DFT results

Compound  Symmetry  System  Theory  Remark  Result
IrAl  Pm-3m  Sc on Al's site at the antiphase boundary on (110), fault vector 1/2[1-11], slid laterally off the ideal configuration  DFT (r2SCAN)  not checked against measurements  segregation energy at the site closest to the fault plane (negative = bound) 0.072 eV
cyclo[CH(Si)CHCHCHCH] adsorbed on Si-terminated hexagonal MoSi2(10-11)  -  -  optB88-vdW//rev-vdW-DF2  the same calculation in rev-vdW-DF2 missed its lab check  reaction energy to form it from the gases SiH4, CH4 and H2 4.30 eV
clean (010)-oriented NiSi surface (Pnma convention, b shorter than a and c)  -  Ga atom (in Cl2Ga; bonded to 2 Cl, and to 2 Si of the surface) of reacted GaCl3 (split into Cl2Ga (on Ni and Si) and Cl (on Si)), 0.89 nm⁻² coverage  r2SCAN+rVV10  the thin slab distorts; the surface is metastable, as it has a lower form; other products may be lower  Ga-Cl bond length (min) 2.15 angstrom; maximum bond distance r_max(Ga–Cl) 2.36 angstrom; shortest adsorbate–surface Ga–Si distance 2.45 angstrom; longest Ga–Si bond length to the surface 2.48 angstrom; height along the surface normal, measured from the adsorbate-free slab's topmost heavy atom 1.9 angstrom
β-Ga2O3 (C2/m) with Y on 4.17% of the Ga sites (1.6×10²¹ cm⁻³)  -  periodic array of neutral dopants, site beside 6 O, at the undoped r2SCAN lattice, a competing form, moved to the site beside 4 O, site symmetry m  DFT (r2SCAN)  not checked against measurements  energy relative to the preferred form with site symmetry m 0.92 eV; avg. NN bond length at the Y atom 2.069 angstrom; smallest interatomic separation between Y and its nearest neighbors (NN) 2.044 angstrom; largest distance from Y to a nearest neighbor 2.087 angstrom; Y off-center displacement 0.15 angstrom
NbSi2  P6222  jump of one host Nb atom into a neighboring Nb vacancy, 3.25 Å jump with fractional vector 0.5, 0, -0.33  RPBE + a wind-force scattering model  the same calculation in r2SCAN missed its lab check; its sign is often wrong in transition metals  electron-wind coefficient K = Z*_wind ρ for current along the jump (negative for a push along the electron flow) -358 uOhm cm
clean Cu(111) surface  -  reaction [C2H3O2]* + MoO2Cl2 → Cl* + [C2H3O2]MoO2Cl* at a full inhibitor layer of acetic acid (bound by AcOH → C2H3O2* + ½ H2; 6.7 per nm²), 1.48 nm² periodic slab, gas held at 10 Pa  transition-state theory on rev-vdW-DF2//r2SCAN+rVV10  not checked against measurements; from a constrained structure, not a true saddle; the top may be a constrained point on the way into the layer; with estimated vibrations  base-10 logarithm of the unimolecular rate constant from the adsorbed state in s⁻¹ at 400 °C 7.7
CoSi2  -  open step along [11-2] on the (111) surface, CaF2-type, no reconstruction, vicinal (132) with 7.5 Å wide terraces ending in a complete Si-Co-Si trilayer, step one trilayer high, 2nd-lowest-energy edge (PBEsol, mid-range μ), stoichiometric, minimum edge CN = 5 on Si  r2SCAN+rVV10 on rescaled PBEsol geometries  this method missed its lab check  formation energy per step-edge period 1860 meV; E_step per unit length 286.2 meV/Å
an O vacancy near the interface of amorphous HfO2 on amorphous InGaZn4O7  -  1.0 Å into the amorphous HfO2 from interface 1, at a site bonded to 2 Hf + 1 Zn, Fermi level at the VBM of amorphous InGaZn4O7, against O2 molecules  HISS  one site in one model; not checked against measurements  formation energy of the 0 charge state 5.76 eV
dissociative electron attachment to gas-phase InCl(NH2)2 forming NH2⁻ and InCl(NH2)  -  -  ωB97M-V//ωB97X-D3(BJ)  not checked against measurements  thermodynamic threshold (T = 0 K) 2.35 eV
TiO2:Si (rutile, 1 Si_Ti in 8 f.u.)  -  (110) film coherently strained to RuO2, space group P1  r2SCAN+rVV10  not checked against measurements; for one orientation of the dopants  average bond length at the Ti sites 1.957 angstrom; length of the shortest bond to any titanium atom 1.833 angstrom; effective coordination number of Ti 5.6; Δr_max(Ti) from the ideal site 0.20 angstrom; average bond length at the Si sites 1.829 angstrom; length of the shortest bond to any silicon atom 1.798 angstrom
interstitial H in amorphous In-Ga-Zn oxide (In:Ga:Zn = 2:1:1)  -  171-atom sample no. 2, Fermi level at the conduction band minimum, against ½H2  HSE06 (relaxed in HSE06)  a learned potential made the glass; the activation energy is too high, to judge by measurements  formation plus migration energy for long-range diffusion, from the lowest-energy site, charge state +1 0.15 eV
a-In–Ga–Zn–O with cation ratio In:Ga:Zn = 1:3:2  -  O atom (bonded to 1 In and 3 Zn; 3.98 Å from the defect) at an O vacancy holding one H (charge -1; as H on metal; the missing O was bonded to 1 In and 3 Ga; nearest metals Ga at 1.8 Å, Ga at 2.2 Å, In at 2.2 Å, Ga at 2.4 Å and Ga at 3.0 Å)  HSE06 on r2SCAN geometries  such values missed their lab check; a learned potential made the glass; metals trap two of the electrons, and in HSE06 such forms are almost never as stable as charge +1; includes a lasting rearrangement of the glass  ¹⁷O QCC (C_Q) 1.94 MHz
MoO(NH3)Cl4* → MoO(HCl)(NH2)Cl3* on the Mo/N-terminated β-Mo2N(001) surface  -  -  optB88-vdW//rev-vdW-DF2  this method puts whole depositions too far uphill  energy of reaction with all species adsorbed separately 1.85 eV
a-In–Ga–Zn–O with cation ratio In:Ga:Zn = 2:1:2  -  O atom (bonded to 1 In and 2 Zn at 1.86 to 2.13 Å), non-defective cell, melt-quench realization 4  LAK on r2SCAN geometries  such values missed their lab check; a learned potential made the glass  ¹⁷O QCC (C_Q) -3.20 MHz
atomic H adsorbed on fluorinated wurtzite ZnO(0001), with 5.6 bridging F per nm²  -  coverage 0.92 per nm²  r2SCAN+rVV10  a self-trapped state could be lower; the gap nearly closes, so it's sensitive to the cell and method; the slab has an unscreened polarization field; a bond of the surface opens  Bader charge on the adsorbate (net, positive for electron loss) 0.73 e; vacuum-level change caused by the adsorbate -0.45 eV; unsigned net spin moment of the adsorbate by Hirshfeld population analysis 0.00 μB
α-quartz SiO2  P3221  F on O's site next to Ge on Si's site, charge 0, spin 1/2, about C1 symmetry, nucleus: Ge with 3 O at 1.75 to 1.77 Å, part of the defect and with the most spin  hybrid DFT (HSE06)  -  ⁷³Ge quadrupolar coupling constant -8.28 MHz; nuclear quadrupole coupling asymmetry η 0.37; net unpaired spin inside the atomic Voronoi polyhedron 0.540 electrons; Ns↑ − Ns↓ in the atom's PAW sphere 0.201 electrons; atomic p spin population ρp (PAW sphere) 0.182 electrons; atomic d spin population ρd (PAW sphere) 0.008 electrons
zinc-blende GaP  F-43m  interstitial Ga, charge 0, spin 1/2, about Cs symmetry, nucleus: Ga with 3 P at 2.30 to 2.43 Å and 1 Ga at 2.67 Å, part of the defect and with the most spin  DD-PBE0 on HSE06 geometries  this charge is never the stable one; the state is in doubt  net unpaired spin inside the atomic Voronoi polyhedron 0.330 electrons
hydrogen abstraction from N2H4* by hfac* yielding NH2NH* and Hhfac* on the (111) face of iridium  -  Hhfac: hexafluoroacetylacetone (enol), hfac: hexafluoroacetylacetonate  harmonic transition-state theory on RPBE//rev-vdW-DF2  -  log10(k_rev/s⁻¹) at 300 °C, per site at unit coverages 10.4
rutile (TiO2)  -  Ru(Ti) defect  DFT (r2SCAN)  -  Q_Bader(Ru), q = +4 2.52 e; Q_Bader(Ru), q = +3 2.42 e; Q_Bader(Ru), q = +2 2.33 e; Q_Bader(Ru), q = +1 2.21 e; Q_Bader(Ru), q = 0 1.94 e; Q_Bader(Ru), q = -1 1.68 e
4H-SiC  -  Be(C) defect, 4H polytype, C k site, charge state +4, off-site Be resembling an interstitial-vacancy pair, free-carrier scattering neglected, defect concentration 1×10²⁰ cm⁻³, directionally averaged  r2SCAN + T-matrix and Boltzmann transport  this method missed its lab check on dopants that give free carriers; the defect's scattering is probably a little low  LTC at 300 K with a 20 nm boundary MFP 22.7 W/m-K; LTC at 300 K with a 100 nm boundary MFP 45.3 W/m-K; LTC at 300 K with a 1000 nm boundary MFP 83.3 W/m-K
decomposition of chemisorbed or physisorbed Al(CH2CHCH2)Cl2 to surface-bound Al(CH2CHCH2)Cl and Cl on Al/Ni-terminated NiAl(110)  -  -  r2SCAN+rVV10//rev-vdW-DF2  this method puts whole depositions too far uphill  energy of reaction with all species adsorbed separately 0.24 eV
bixbyite In2O3(111) with 3.4 bridging OH nm⁻², after F substitution of 3.4 OH nm⁻²  -  1.78 nm² supercell  HSE06//r2SCAN+rVV10  -  surface-modification-induced change in vacuum level relative to the electrostatic potential at the slab center 1.54 eV
gas-phase ion-pair formation e⁻ + GaMe3(PMe3) → GaMe2(PMe3)⁺ + CH3⁻ + e⁻  -  -  PBE0-D3(BJ)//ωB97X-D3(BJ)  not checked against measurements  thermodynamic threshold (T = 0 K) 7.83 eV
amorphous InGaZnO4 (cooled at 270 K/ps)  -  O atom (bonded to 1 In, 1 Ga and 1 Zn at 1.80 to 2.18 Å), defect-free, quenched sample 2  HSE06 on r2SCAN geometries  such values missed their lab check; a learned potential made the glass  ¹⁷O QCC (C_Q) 5.00 MHz